First-principles data

Crystal	Space group	Theory	Plasma energy [eV]	Root mean square Fermi speed [×10⁶ m/s]	Coupling weighted logarithmic mean phonon energy [meV]	Coupling weighted root mean square phonon energy [meV]	Lambda times mean square phonon energy [meV²]	Phonon energy below which half of lambda lies [meV]
P1 Zr3	No. 86	DFT-PBEsol	1.7	0.16	18	21	200	18